Relaxed structures from a DFT study of Ti at the coincidence interface of Rh(111) with N-terminated WC-type TaN(0001)

They can include metastable forms and reference structures, such as a clean host or a free molecule. Learned potentials proposed many of the starting structures, and made any amorphous part.

A periodic cell (N52Rh95Ta39Ti), relaxed in r2SCAN with the first 42 atoms held:
187
Lattice="10.7495 0 0 -5.3747 9.3093 0 -5.3747 3.1031 22.7178" pbc="T T T"
Ta 5.364 3.093 19.242
Ta -2.479 3.802 19.221
Ta 3.282 5.258 19.212
Ta -4.564 5.951 19.209
Ta -1.654 6.655 19.212
Ta 1.223 7.398 19.221
Ta -6.622 8.13 19.209
Ta -3.706 8.823 19.209
Ta -0.821 9.541 19.242
Ta -8.687 10.27 19.242
Ta -5.771 10.991 19.212
Ta -2.888 11.704 19.221
Ta 0.41 4.532 19.253
N -2.947 5.473 20.343
N 2.905 6.968 20.343
N -4.964 7.635 20.312
N -4.101 10.463 20.343
N -0.821 3.292 20.441
N 2.099 4.085 20.441
N -5.826 4.811 20.35
N -0.047 6.218 20.441
N -2.087 8.3 20.35
N 0.832 9.041 20.45
N -6.979 9.793 20.35
N -1.27 11.221 20.45
N -9.081 11.952 20.45
Rh 0.444 7.637 22.11
Rh -7.671 12.317 22.11
Rh -2.291 12.259 22.11
Rh 1.814 5.198 22.228
Rh -6.22 5.251 22.236
Rh -3.533 5.37 22.234
Rh -0.868 5.414 22.228
Rh -7.641 7.527 22.234
Rh -2.272 7.739 22.236
Rh -9.038 9.901 22.182
Rh -6.401 9.914 22.236
Rh -3.719 10.006 22.234
Rh -0.965 10.03 22.182
Rh -10.265 12.283 22.182
Rh -5.089 12.293 22.228
Rh -4.964 7.635 22.28
Rh 8.488 1.445 1.685
Rh 0.441 1.459 1.689
Rh 3.115 1.476 1.675
Rh 5.782 1.457 1.692
Rh -0.926 3.77 1.704
Rh 1.757 3.803 1.703
Rh 4.441 3.81 1.682
Rh 7.125 3.76 1.674
Rh -2.302 6.086 1.691
Rh 0.388 6.106 1.702
Rh 3.077 6.141 1.689
Rh 5.765 6.105 1.659
Rh -3.61 8.437 1.668
Rh -0.961 8.429 1.683
Rh 1.727 8.448 1.671
Rh 4.435 8.46 1.655
Rh -0.945 0.701 3.86
Rh 1.748 0.709 3.871
Rh 4.436 0.709 3.864
Rh 7.117 0.702 3.865
Rh -2.292 3.027 3.876
Rh 0.403 3.031 3.884
Rh 3.1 3.031 3.875
Rh 5.782 3.028 3.867
Rh -3.636 5.359 3.87
Rh -0.948 5.359 3.88
Rh 1.752 5.363 3.891
Rh 4.441 5.356 3.865
Rh -4.977 7.687 3.862
Rh -2.285 7.691 3.866
Rh 0.405 7.691 3.87
Rh 3.094 7.69 3.865
Rh -3.64 6.926 6.049
Rh -0.949 6.929 6.045
Rh 4.428 6.939 6.044
Rh -0.942 2.281 6.064
Rh 1.753 2.279 6.059
Rh 4.429 2.275 6.088
Rh 7.114 2.278 6.091
Rh -2.293 4.597 6.072
Rh 0.403 4.606 6.077
Rh 3.081 4.606 6.077
Rh 5.764 4.598 6.073
Rh 1.741 6.933 6.07
Rh -4.968 9.269 6.051
Rh -2.28 9.257 6.063
Rh 0.401 9.262 6.078
Rh 3.087 9.267 6.067
Rh 0.368 1.534 8.241
Rh -2.278 6.213 8.236
Rh 5.776 6.168 8.234
Rh -3.64 8.512 8.226
Rh 1.77 8.512 8.24
Rh 4.431 8.496 8.237
Rh 3.061 1.531 8.282
Rh 5.768 1.519 8.271
Rh 8.446 1.532 8.276
Rh 4.42 3.815 8.272
Rh -0.979 3.882 8.254
Rh 1.718 3.866 8.315
Rh 7.109 3.86 8.283
Rh 3.089 6.132 8.286
Rh 0.441 6.195 8.268
Rh -0.931 8.529 8.253
Rh 0.268 3.142 10.413
Rh 4.49 5.326 10.4
Rh -3.582 5.476 10.448
Rh -0.89 5.554 10.374
Rh -4.975 7.726 10.373
Rh 3.148 7.674 10.374
Rh -2.281 7.815 10.393
Rh 0.466 7.815 10.424
Rh -6.358 10.053 10.448
Rh -3.718 10.088 10.402
Rh 2.935 3.102 10.501
Rh 5.796 3.07 10.482
Rh -2.308 3.158 10.537
Rh -1.004 10.128 10.504
Rh 1.747 10.053 10.486
Ti 1.735 5.535 10.925
N 4.136 1.865 12.23
N 7.04 2.589 12.178
N -0.814 3.241 12.228
N 2.121 4.032 12.225
N 0.035 6.067 12.192
N 2.848 6.833 12.228
N 0.821 9.02 12.185
N 4.947 4.772 12.285
N -2.917 5.45 12.304
N -4.966 7.609 12.332
N -2.094 8.253 12.308
N -6.99 9.724 12.287
N -4.081 10.425 12.319
Ta 2.503 2.36 13.449
Ta 5.378 3.062 13.413
Ta -2.469 3.759 13.424
Ta -4.559 5.917 13.432
Ta -1.612 6.598 13.427
Ta 1.225 7.36 13.431
Ta -6.653 8.061 13.435
Ta -3.707 8.781 13.45
Ta -0.818 9.491 13.408
Ta 2.067 10.219 13.409
Ta -5.767 10.938 13.429
Ta 0.418 4.457 13.455
Ta 3.313 5.207 13.48
N -3.719 2.585 14.898
N -0.823 3.297 14.922
N 2.073 4.024 14.935
N 4.966 4.737 14.929
N -2.886 5.441 14.92
N 0.001 6.158 14.918
N 2.876 6.898 14.925
N -4.969 7.606 14.928
N -2.055 8.312 14.922
N 0.822 9.04 14.903
N -7.036 9.753 14.916
N -4.117 10.475 14.933
N -1.229 11.188 14.911
Ta 2.488 2.362 16.334
Ta 5.379 3.074 16.328
Ta -2.479 3.786 16.326
Ta 0.413 4.505 16.34
Ta 3.305 5.227 16.336
Ta -4.547 5.936 16.324
Ta -1.652 6.649 16.323
Ta 1.234 7.376 16.326
Ta -6.621 8.094 16.322
Ta -3.714 8.804 16.325
Ta -0.824 9.522 16.326
Ta 2.065 10.238 16.324
Ta -5.784 10.952 16.326
N -0.82 3.321 17.742
N 2.063 4.048 17.747
N 4.958 4.749 17.73
N -2.896 5.452 17.72
N -0.006 6.181 17.742
N 2.877 6.918 17.722
N -4.963 7.619 17.713
N -2.058 8.332 17.727
N 0.819 9.056 17.749
N -7.033 9.777 17.726
N -4.117 10.49 17.723
N -3.721 2.6 17.75
N -1.233 11.205 17.752

A periodic cell (N52Rh95Ta39Ti), relaxed in r2SCAN with the first 42 atoms held:
187
Lattice="10.7495 0 0 -5.3747 9.3093 0 -5.3747 3.1031 22.7178" pbc="T T T"
Ta 5.364 3.093 19.242
Ta -2.479 3.802 19.221
Ta 3.282 5.258 19.212
Ta -4.564 5.951 19.209
Ta -1.654 6.655 19.212
Ta 1.223 7.398 19.221
Ta -6.622 8.13 19.209
Ta -3.706 8.823 19.209
Ta -0.821 9.541 19.242
Ta -8.687 10.27 19.242
Ta -5.771 10.991 19.212
Ta -2.888 11.704 19.221
Ta 0.41 4.532 19.253
N -2.947 5.473 20.343
N 2.905 6.968 20.343
N -4.964 7.635 20.312
N -4.101 10.463 20.343
N -0.821 3.292 20.441
N 2.099 4.085 20.441
N -5.826 4.811 20.35
N -0.047 6.218 20.441
N -2.087 8.3 20.35
N 0.832 9.041 20.45
N -6.979 9.793 20.35
N -1.27 11.221 20.45
N -9.081 11.952 20.45
Rh 0.444 7.637 22.11
Rh -7.671 12.317 22.11
Rh -2.291 12.259 22.11
Rh 1.814 5.198 22.228
Rh -6.22 5.251 22.236
Rh -3.533 5.37 22.234
Rh -0.868 5.414 22.228
Rh -7.641 7.527 22.234
Rh -2.272 7.739 22.236
Rh -9.038 9.901 22.182
Rh -6.401 9.914 22.236
Rh -3.719 10.006 22.234
Rh -0.965 10.03 22.182
Rh -10.265 12.283 22.182
Rh -5.089 12.293 22.228
Rh -4.964 7.635 22.28
Rh 0.45 1.404 1.689
Rh 3.124 1.421 1.672
Rh 5.79 1.408 1.693
Rh 8.498 1.393 1.683
Rh -0.915 3.718 1.711
Rh 7.138 3.709 1.677
Rh 1.763 3.752 1.705
Rh 4.448 3.76 1.685
Rh -2.287 6.03 1.692
Rh 5.776 6.049 1.657
Rh 0.398 6.058 1.707
Rh 3.087 6.092 1.692
Rh -3.597 8.38 1.656
Rh -0.949 8.379 1.686
Rh 1.736 8.4 1.675
Rh 4.446 8.406 1.658
Rh -0.926 0.607 3.862
Rh 1.768 0.607 3.869
Rh 4.451 0.622 3.872
Rh 7.134 0.612 3.862
Rh -2.273 2.934 3.878
Rh 0.427 2.934 3.888
Rh 3.116 2.939 3.872
Rh 5.795 2.939 3.867
Rh -3.617 5.27 3.874
Rh -0.931 5.271 3.89
Rh 1.771 5.275 3.887
Rh 4.458 5.268 3.867
Rh -4.953 7.595 3.858
Rh -2.271 7.605 3.86
Rh 0.422 7.607 3.876
Rh 3.113 7.601 3.873
Rh -0.919 6.794 6.05
Rh 4.452 2.14 6.098
Rh -0.918 2.154 6.067
Rh 1.768 2.153 6.06
Rh 7.143 2.156 6.071
Rh -2.269 4.465 6.076
Rh 0.423 4.474 6.07
Rh 3.104 4.471 6.07
Rh 5.787 4.465 6.074
Rh -3.605 6.794 6.054
Rh 1.76 6.816 6.071
Rh 4.45 6.812 6.051
Rh -4.939 9.137 6.054
Rh -2.252 9.132 6.075
Rh 0.424 9.14 6.089
Rh 3.108 9.152 6.067
Rh 3.133 5.987 8.244
Rh 5.803 6.016 8.236
Rh -2.244 6.05 8.249
Rh -3.603 8.348 8.234
Rh 4.449 8.345 8.232
Rh 0.397 1.347 8.253
Rh 3.124 1.323 8.314
Rh 5.775 1.348 8.302
Rh 8.445 1.378 8.276
Rh 1.78 3.626 8.277
Rh 4.457 3.648 8.278
Rh -0.939 3.705 8.263
Rh 7.126 3.704 8.281
Rh 0.479 6.014 8.256
Rh 1.778 8.343 8.266
Rh -0.888 8.352 8.266
Rh 0.312 2.877 10.424
Rh 1.857 5.096 10.426
Rh 4.514 5.195 10.415
Rh -3.562 5.311 10.426
Rh -0.842 5.309 10.396
Rh 3.143 7.487 10.416
Rh -4.959 7.562 10.374
Rh -2.221 7.622 10.38
Rh -6.372 9.866 10.413
Rh 1.735 9.868 10.449
Rh 3.114 2.769 10.527
Rh 5.823 2.891 10.512
Rh -2.288 3.017 10.534
Rh 0.512 7.507 10.53
Rh -3.687 9.866 10.464
Ti -0.894 9.789 10.688
N 4.122 1.91 12.202
N 7.021 2.652 12.201
N -0.838 3.314 12.215
N 2.088 4.131 12.24
N -0.058 6.276 12.195
N -2.013 8.446 12.237
N 0.715 9.124 12.151
N 4.936 4.845 12.31
N -2.948 5.498 12.302
N 2.892 6.984 12.311
N -4.978 7.666 12.338
N -6.995 9.803 12.293
N -4.105 10.508 12.292
Ta 2.481 2.434 13.44
Ta 5.358 3.127 13.43
Ta -2.486 3.822 13.425
Ta 0.392 4.571 13.392
Ta 3.276 5.28 13.441
Ta -4.554 5.987 13.449
Ta -1.674 6.709 13.417
Ta 1.209 7.445 13.422
Ta -6.639 8.161 13.445
Ta -3.7 8.85 13.43
Ta 2.049 10.287 13.413
Ta -5.775 11.017 13.434
Ta -0.834 9.593 13.488
N -3.728 2.636 14.899
N -0.828 3.36 14.908
N 2.052 4.088 14.917
N 4.95 4.782 14.93
N -2.902 5.493 14.927
N -0.017 6.223 14.894
N 2.865 6.951 14.929
N -4.964 7.66 14.935
N -2.072 8.37 14.926
N 0.82 9.092 14.913
N -7.04 9.811 14.923
N -4.127 10.531 14.919
N -1.247 11.254 14.926
Ta 2.476 2.407 16.331
Ta 5.369 3.116 16.334
Ta -2.485 3.827 16.323
Ta 0.405 4.55 16.323
Ta 3.293 5.269 16.328
Ta -4.556 5.974 16.326
Ta -1.661 6.689 16.32
Ta 1.227 7.414 16.325
Ta -6.625 8.134 16.325
Ta -3.722 8.845 16.324
Ta -0.832 9.563 16.344
Ta 2.06 10.278 16.328
Ta -5.79 10.997 16.323
N -0.822 3.348 17.739
N 2.055 4.075 17.74
N 4.949 4.775 17.73
N -2.901 5.477 17.719
N -0.012 6.205 17.738
N 2.872 6.942 17.721
N -4.966 7.646 17.714
N -2.064 8.356 17.729
N -7.036 9.803 17.727
N -4.122 10.517 17.722
N -3.725 2.625 17.752
N 0.818 9.079 17.753
N -1.24 11.232 17.755

A periodic cell (N52Rh95Ta39Ti), relaxed in r2SCAN with the first 42 atoms held:
187
Lattice="10.7495 0 0 -5.3747 9.3093 0 -5.3747 3.1031 22.7178" pbc="T T T"
Ta 5.364 3.093 19.242
Ta -2.479 3.802 19.221
Ta 3.282 5.258 19.212
Ta -4.564 5.951 19.209
Ta -1.654 6.655 19.212
Ta 1.223 7.398 19.221
Ta -6.622 8.13 19.209
Ta -3.706 8.823 19.209
Ta -0.821 9.541 19.242
Ta -8.687 10.27 19.242
Ta -5.771 10.991 19.212
Ta -2.888 11.704 19.221
Ta 0.41 4.532 19.253
N -2.947 5.473 20.343
N 2.905 6.968 20.343
N -4.964 7.635 20.312
N -4.101 10.463 20.343
N -0.821 3.292 20.441
N 2.099 4.085 20.441
N -5.826 4.811 20.35
N -0.047 6.218 20.441
N -2.087 8.3 20.35
N 0.832 9.041 20.45
N -6.979 9.793 20.35
N -1.27 11.221 20.45
N -9.081 11.952 20.45
Rh 0.444 7.637 22.11
Rh -7.671 12.317 22.11
Rh -2.291 12.259 22.11
Rh 1.814 5.198 22.228
Rh -6.22 5.251 22.236
Rh -3.533 5.37 22.234
Rh -0.868 5.414 22.228
Rh -7.641 7.527 22.234
Rh -2.272 7.739 22.236
Rh -9.038 9.901 22.182
Rh -6.401 9.914 22.236
Rh -3.719 10.006 22.234
Rh -0.965 10.03 22.182
Rh -10.265 12.283 22.182
Rh -5.089 12.293 22.228
Rh -4.964 7.635 22.28
Rh 0.438 1.428 1.697
Rh 3.111 1.446 1.673
Rh 5.78 1.431 1.692
Rh 8.486 1.418 1.685
Rh -0.927 3.744 1.704
Rh 7.124 3.732 1.674
Rh 1.752 3.776 1.704
Rh 4.436 3.781 1.685
Rh -2.303 6.056 1.688
Rh 0.386 6.081 1.702
Rh 3.076 6.115 1.689
Rh 5.764 6.074 1.655
Rh -3.61 8.406 1.653
Rh -0.961 8.401 1.683
Rh 1.724 8.422 1.674
Rh 4.432 8.432 1.654
Rh -0.95 0.65 3.865
Rh 1.745 0.651 3.868
Rh 4.433 0.662 3.863
Rh 7.112 0.656 3.864
Rh -2.296 2.98 3.878
Rh 0.401 2.98 3.886
Rh 3.096 2.98 3.875
Rh 5.779 2.981 3.868
Rh -3.638 5.312 3.871
Rh -0.953 5.315 3.881
Rh 1.749 5.317 3.878
Rh 4.441 5.31 3.864
Rh -4.974 7.639 3.853
Rh -2.291 7.644 3.858
Rh 0.399 7.648 3.877
Rh 3.094 7.642 3.865
Rh 0.396 4.53 6.048
Rh -2.295 9.193 6.046
Rh -0.95 2.214 6.068
Rh 1.748 2.209 6.07
Rh 4.427 2.201 6.091
Rh 7.109 2.207 6.092
Rh -2.297 4.528 6.072
Rh 3.079 4.536 6.059
Rh 5.76 4.53 6.074
Rh -3.638 6.858 6.052
Rh -0.944 6.865 6.061
Rh 1.735 6.875 6.061
Rh 4.419 6.875 6.051
Rh -4.975 9.197 6.055
Rh 0.397 9.192 6.089
Rh 3.089 9.208 6.051
Rh 0.347 1.433 8.249
Rh 1.722 3.723 8.247
Rh -2.283 6.129 8.234
Rh 3.1 6.064 8.23
Rh 5.769 6.095 8.241
Rh -3.639 8.426 8.231
Rh 4.41 8.417 8.24
Rh 3.065 1.419 8.28
Rh 5.763 1.43 8.263
Rh 8.416 1.442 8.285
Rh 4.42 3.728 8.279
Rh -0.988 3.796 8.261
Rh 7.101 3.78 8.284
Rh 0.433 6.112 8.253
Rh -0.915 8.428 8.29
Rh 1.734 8.403 8.292
Rh 0.259 3.015 10.413
Rh 1.792 5.23 10.367
Rh 4.461 5.262 10.426
Rh -3.588 5.391 10.431
Rh -0.882 5.457 10.371
Rh 3.082 7.54 10.409
Rh -4.989 7.647 10.389
Rh -2.281 7.72 10.408
Rh -6.404 9.948 10.427
Rh -3.733 9.979 10.423
Rh 5.796 2.986 10.482
Rh 1.703 9.89 10.471
Rh -0.979 10.002 10.478
Rh 2.98 2.936 10.559
Rh -2.328 3.074 10.556
Ti 0.404 7.656 10.663
N 4.131 1.905 12.197
N 7.051 2.611 12.188
N -0.812 3.285 12.218
N 2.117 4.082 12.213
N 0.031 6.261 12.205
N 0.858 9.012 12.203
N 4.948 4.805 12.291
N -2.933 5.484 12.303
N 2.884 6.967 12.315
N -4.956 7.635 12.346
N -2.086 8.303 12.295
N -6.984 9.779 12.306
N -4.101 10.453 12.312
Ta 2.496 2.395 13.426
Ta 5.38 3.086 13.411
Ta -2.467 3.798 13.423
Ta 0.418 4.533 13.404
Ta 3.294 5.256 13.434
Ta -4.555 5.943 13.445
Ta -1.633 6.647 13.433
Ta -6.621 8.123 13.445
Ta -0.817 9.54 13.417
Ta 2.059 10.254 13.428
Ta -5.764 10.988 13.436
Ta 1.238 7.395 13.487
Ta -3.692 8.82 13.451
N -3.717 2.612 14.903
N -0.815 3.335 14.911
N 2.065 4.059 14.908
N 4.962 4.758 14.924
N -2.888 5.465 14.927
N -0.006 6.185 14.922
N 2.886 6.925 14.941
N -4.959 7.631 14.939
N -2.054 8.347 14.922
N 0.821 9.076 14.921
N -7.032 9.789 14.927
N -4.113 10.506 14.931
N -1.231 11.215 14.901
Ta 2.487 2.385 16.326
Ta 5.377 3.095 16.326
Ta -2.478 3.807 16.325
Ta 0.415 4.527 16.328
Ta 3.304 5.247 16.327
Ta -4.548 5.955 16.326
Ta -1.652 6.67 16.326
Ta 1.235 7.396 16.34
Ta -6.616 8.116 16.329
Ta -3.712 8.827 16.327
Ta -0.824 9.544 16.33
Ta 2.067 10.262 16.332
Ta -5.78 10.978 16.326
N -0.817 3.336 17.74
N 2.063 4.062 17.741
N 4.955 4.761 17.728
N -2.896 5.464 17.721
N -0.007 6.191 17.743
N 2.88 6.929 17.724
N -4.96 7.633 17.715
N -2.057 8.346 17.729
N -7.03 9.792 17.729
N -4.115 10.506 17.721
N -3.721 2.615 17.751
N 0.819 9.071 17.755
N -1.235 11.219 17.751

A periodic cell (N52Rh95Ta39Ti), relaxed in r2SCAN with the first 42 atoms held:
187
Lattice="10.7495 0 0 -5.3747 9.3093 0 -5.3747 3.1031 22.7178" pbc="T T T"
Ta 5.364 3.093 19.242
Ta -2.479 3.802 19.221
Ta 3.282 5.258 19.212
Ta -4.564 5.951 19.209
Ta -1.654 6.655 19.212
Ta 1.223 7.398 19.221
Ta -6.622 8.13 19.209
Ta -3.706 8.823 19.209
Ta -0.821 9.541 19.242
Ta -8.687 10.27 19.242
Ta -5.771 10.991 19.212
Ta -2.888 11.704 19.221
Ta 0.41 4.532 19.253
N -2.947 5.473 20.343
N 2.905 6.968 20.343
N -4.964 7.635 20.312
N -4.101 10.463 20.343
N -0.821 3.292 20.441
N 2.099 4.085 20.441
N -5.826 4.811 20.35
N -0.047 6.218 20.441
N -2.087 8.3 20.35
N 0.832 9.041 20.45
N -6.979 9.793 20.35
N -1.27 11.221 20.45
N -9.081 11.952 20.45
Rh 0.444 7.637 22.11
Rh -7.671 12.317 22.11
Rh -2.291 12.259 22.11
Rh 1.814 5.198 22.228
Rh -6.22 5.251 22.236
Rh -3.533 5.37 22.234
Rh -0.868 5.414 22.228
Rh -7.641 7.527 22.234
Rh -2.272 7.739 22.236
Rh -9.038 9.901 22.182
Rh -6.401 9.914 22.236
Rh -3.719 10.006 22.234
Rh -0.965 10.03 22.182
Rh -10.265 12.283 22.182
Rh -5.089 12.293 22.228
Rh -4.964 7.635 22.28
Rh 0.44 1.437 1.69
Rh 5.781 1.436 1.691
Rh 8.487 1.425 1.685
Rh 3.113 1.453 1.673
Rh 7.125 3.739 1.672
Rh -0.927 3.752 1.704
Rh 1.755 3.782 1.703
Rh 4.438 3.79 1.685
Rh -2.301 6.064 1.69
Rh 0.388 6.088 1.704
Rh 3.075 6.122 1.69
Rh 5.763 6.082 1.656
Rh -3.609 8.413 1.653
Rh -0.962 8.411 1.695
Rh 1.725 8.429 1.675
Rh 4.433 8.439 1.656
Rh -0.948 0.664 3.864
Rh 1.744 0.664 3.869
Rh 4.434 0.674 3.867
Rh 7.115 0.669 3.867
Rh -2.294 2.993 3.877
Rh 0.401 2.99 3.887
Rh 3.093 2.994 3.872
Rh 5.78 2.997 3.863
Rh -3.638 5.324 3.87
Rh -0.951 5.323 3.886
Rh 1.749 5.328 3.881
Rh 4.44 5.323 3.87
Rh -4.976 7.652 3.852
Rh -2.291 7.657 3.863
Rh 0.404 7.657 3.876
Rh 3.094 7.656 3.869
Rh -3.625 6.883 6.028
Rh -0.95 2.232 6.067
Rh 1.753 2.228 6.071
Rh 4.429 2.209 6.06
Rh 7.103 2.233 6.092
Rh -2.303 4.55 6.075
Rh 5.754 4.55 6.081
Rh 0.396 4.556 6.065
Rh 3.083 4.55 6.064
Rh -0.945 6.882 6.063
Rh 1.728 6.896 6.056
Rh 4.422 6.886 6.053
Rh -4.971 9.212 6.051
Rh -2.28 9.205 6.069
Rh 0.398 9.217 6.094
Rh 3.079 9.222 6.072
Rh 0.357 1.456 8.245
Rh 3.093 6.089 8.233
Rh -2.289 6.157 8.242
Rh -3.644 8.442 8.229
Rh 4.422 8.436 8.233
Rh 3.07 1.454 8.277
Rh 5.759 1.479 8.274
Rh 8.424 1.476 8.279
Rh -0.991 3.822 8.266
Rh 1.72 3.752 8.25
Rh 4.416 3.789 8.319
Rh 7.097 3.812 8.278
Rh 0.426 6.134 8.254
Rh 5.754 6.108 8.26
Rh 1.758 8.448 8.282
Rh -0.924 8.467 8.278
Rh 0.255 3.027 10.418
Rh 1.784 5.238 10.375
Rh -3.587 5.415 10.421
Rh -0.903 5.471 10.425
Rh 3.138 7.567 10.424
Rh -4.988 7.669 10.373
Rh -2.287 7.75 10.407
Rh -6.398 9.972 10.416
Rh -3.729 10.003 10.426
Rh 2.985 2.965 10.546
Rh 5.762 3.063 10.474
Ti 4.467 5.312 10.478
Rh 0.498 7.648 10.539
Rh -0.973 10.04 10.493
Rh 1.714 9.973 10.496
Rh -2.34 3.096 10.555
N 4.136 1.901 12.207
N 7.048 2.615 12.188
N -0.812 3.268 12.219
N 2.144 4.073 12.213
N -0.047 6.21 12.218
N 0.83 9.038 12.192
N 4.934 4.786 12.295
N -2.948 5.469 12.308
N 2.941 6.905 12.297
N -4.955 7.615 12.345
N -2.1 8.293 12.302
N -6.974 9.768 12.298
N -4.092 10.446 12.317
Ta 2.502 2.388 13.432
Ta 5.38 3.084 13.43
Ta -2.47 3.786 13.426
Ta 0.428 4.517 13.387
Ta -1.644 6.639 13.438
Ta 1.237 7.384 13.42
Ta -6.622 8.116 13.446
Ta -0.818 9.526 13.41
Ta 2.072 10.253 13.411
Ta -5.762 10.978 13.439
Ta 3.296 5.24 13.476
Ta -4.56 5.935 13.453
Ta -3.702 8.813 13.454
N -3.717 2.604 14.902
N -0.815 3.329 14.909
N 2.063 4.05 14.919
N 4.962 4.751 14.936
N -2.893 5.457 14.929
N -0.001 6.186 14.909
N 2.878 6.923 14.932
N -4.96 7.625 14.94
N -2.054 8.342 14.926
N 0.823 9.06 14.9
N -7.033 9.782 14.927
N -4.115 10.5 14.933
N -1.228 11.21 14.907
Ta 2.486 2.38 16.329
Ta 5.377 3.088 16.332
Ta -2.477 3.802 16.326
Ta 0.414 4.525 16.325
Ta 3.301 5.243 16.334
Ta -4.548 5.95 16.33
Ta -1.651 6.665 16.325
Ta 1.235 7.391 16.324
Ta -6.619 8.111 16.328
Ta -3.712 8.822 16.329
Ta -0.823 9.538 16.327
Ta 2.066 10.254 16.326
Ta -5.782 10.974 16.326
N -0.817 3.334 17.74
N 2.06 4.058 17.742
N 4.955 4.758 17.732
N -2.896 5.461 17.722
N -0.005 6.189 17.74
N 2.876 6.928 17.723
N -4.962 7.631 17.716
N -2.057 8.343 17.728
N 0.819 9.065 17.75
N -7.032 9.789 17.728
N -4.116 10.503 17.723
N -3.72 2.61 17.752
N -1.235 11.214 17.752
